formula  symmetry  method  formation energy per atom [eV per atom]
CaAlO(BO₃)  Ccc2, no. 37  r²SCAN  -3.1